DFT results

Within PBE, orthorhombic HfWO₄ (space group Cmmm) is found to have a bulk modulus B of 229 GPa.

The (100) surface of beta-Ga2O3 (space group C2/m) (12.1 Å film) was studied in HSE06@PBE, where its ionization energy equals 8.40 eV.

Within r2SCAN+D4, a (101̄0)-oriented surface of wurtzite CdTe (space group P6₃mc) (7.9 Å thin film) (remark: doubtful: it includes the strain energy of another functional's geometry) is found to have a specific surface energy of 0.30 J/m2.

A (1 1 0)-oriented surface of tetragonal ordered Hg₀.₅Mg₀.₅S (space group P4/mmm) (5.3 Å thin film) was studied in PET-OMat-S (machine-learned potential), where its specific surface energy equals 0.22 J/m2.

Within SevenNet-l3i5 (machine-learned potential), tetragonal ordered In₀.₅Ga₀.₅N (space group P4̄m2) is found to have an elastic-constant Debye temperature T_D of 445.2 K.

A 2D sheet of 4H-NbSe₂ (layer count 3) was studied in PBE+D3(BJ), where its density of states within about 0.2 eV of the Fermi energy equals 0.860 states/eV per atom.

Within vdW-DF-cx, a (1 1 0)-oriented surface of antifluorite Li₂Te (space group Fm3̄m) (11.5 Å thin film) is found to have an ionization energy of 5.07 eV.

A neutral Hf vacancy in a sheet of Hf2ZrS4Te2 (36-atom cell) was studied in HSE06@PBE, where its computed width of the largest electronic gap close to E_F equals 1.236 eV and its computed energy of the lowest unoccupied state relative to the highest occupied state equals 0.406 eV.

Within PBEsol, a (0 0 1)-oriented surface of altaite (PbTe) (16.1 Å thin film) is found to have a specific surface energy of 0.25 J/m2.

Within PBE, a (0 1 0)-oriented surface of orthorhombic ordered Ga₀.₅Al₀.₅P (space group Pmc2₁) (6.7 Å thin film) is found to have an electron affinity of 3.96 eV.

A (112̄0)-oriented surface of α-Ta₂C (7.7 Å thin film) was studied in PBEsol, where its mean nearest-neighbour (NN) spacing equals 2.120 angstrom, its z_max − z_min of the slab's atomic positions equals 6.085 angstrom and its closest atom–atom distance equals 2.093 angstrom.

tetragonal LuGe₂NbO₈ (space group I4̄m2) was studied in r2SCAN (remark: doubtful), where its hole effective mass m_h* harmonically averaged over directions equals 1.417 mₑ.